Calculated properties

Within HSE06 on r2SCAN geometries, an O atom (bonded to 1 In and 2 Ga; 3.24 Å from the defect) at interstitial H (charge +1; as a hydroxyl; nearest metals Ga at 2.3 Å, Ga at 2.5 Å, In at 2.8 Å, Ga at 2.8 Å and In at 3.3 Å) in amorphous In-Ga mixed oxide with a molar In-to-Ga ratio of 1:5 (remark: such values missed their lab check; a learned potential made the glass; includes a lasting rearrangement of the glass) is found to have a C_Q (e²qQ/h) of ¹⁷O of 3.42 MHz.